r²SCAN run on (010)-oriented orthorhombic Ti3AlGeSi4 surface (space group Cmcm) finished: γ_surf = 1.62 J/m^2
r²SCAN run on Y3NpGe3 (space group R3c) finished: E_f = -0.91 eV/atom
r²SCAN run on (103)-oriented tetragonal Zn2NiO4 surface (space group P4122), without spin polarization (remark: may be polar) finished: γ_surf = 1.54 J/m^2
r²SCAN run on LiMgHf2B6 (space group P-3m1) finished: magnetization M = 0.00 μ_B/atom
r²SCAN run on TiTa2Fe2CoAs3 (space group Imm2), (010) surface, no spin (remark: may be polar) finished: γ_surf = 2.27 J/m^2
r²SCAN run on hexagonal Nd2BI3Br6 (space group P63/mcm) finished: E_f = -1.46 eV/atom
r²SCAN run on hexagonal Pa2UTa3C6 (space group P63/mcm) finished: E_f = -0.63 eV/atom
r2SCAN+rVV10 run on La3GaTe2 (space group Fddd) finished: crystal density = 6.19 g/cm^3, formation energy ΔE_cp relative to the most competing phases = 33 meV atom⁻¹, cohesive energy E_c = 4.91 eV/atom, DOS at the Fermi level = 0.35 per eV per atom
r2SCANh run on monoclinic Cu2Mg13O16 (space group C2/m) finished: calculated band-gap energy = 2.12 eV
r2SCAN+rVV10 run on orthorhombic GeS2 (germanium(IV) sulfide) (space group I212121), (013) surface plane (remark: may be polar) finished: γ_surf = 0.40 J/m^2
r2SCAN+rVV10 run on monoclinic HgZn3Se3S (space group Cm) finished: magnetization M = 0.00 μ_B/atom
r²SCAN run on hexagonal Nb5Si2N8 (space group P-6m2) finished: crystal density = 6.23 g/cm^3, formation energy ΔE_cp relative to the most competing phases = 71 meV atom⁻¹, cohesive energy E_c = 6.56 eV/atom, DOS at the Fermi level = 0.22 per eV per atom
r²SCAN run on tetragonal FeCo4As4 (space group I4/m) finished: bulk modulus B_0 = 120 GPa
r²SCAN run on tetragonal Ta2O5 (tantalum(V) oxide) (space group I-4m2), (001) surface plane (remark: may be polar) finished: γ_surf = 1.39 J/m^2
r²SCAN run on tetragonal Ag2BeSiSe4 (space group I-4) finished: magnetization M = 0.00 μ_B/atom
HSE run on Ba2MgO3 (space group C2/c) finished: calculated minimum direct band gap = 5.08 eV
r²SCAN run on trigonal Pb2Al2S3 (space group P-3m1) finished: crystal density = 5.43 g/cm^3, cohesive energy E_c = 3.94 eV/atom, DOS at the Fermi level = 0.144 per eV per atom
r²SCAN run on (112)-oriented tetragonal MgCd2ZnTe4 surface (space group P-4m2) finished: γ_surf = 0.38 J/m^2
r²SCAN run on monoclinic B4C (tetraboron carbide) (space group Cm), (11-1) surface plane (remark: may be polar) finished: γ_surf = 3.52 J/m^2
r²SCAN run on NiZnAs (space group Pnma) finished: magnetization M = 0.00 μ_B/atom
r²SCAN run on ThCo5 (space group P6/mmm), (11-20) surface finished: γ_surf = 1.73 J/m^2
r2SCAN+rVV10 run on monoclinic Cd2In2Te5 (space group C2) finished: bulk modulus B_0 = 29 GPa
r2SCANh run on rhombohedral Ga16Al15Si2As31 (space group R3m) finished: average volume per atom = 22.6 Å3/atom
G0W0 with spin-orbit coupling run on trigonal Ca2Y2Se5 (space group P-3m1) finished: calculated band-gap energy = 3.30 eV